monoclinic hafnium(IV) oxide, substitutional Ca on the Hf site, charge -1, spin 1/2, about C1 symmetry, nucleus: O with 2 Hf at 1.96 to 2.04 Å and 1 Ca at 2.20 Å, 2.93 Å from the atom with the most spin by HSE06 (remark: this charge is never the stable one) => p-orbital spin population in the atom's PAW sphere 0.014 electrons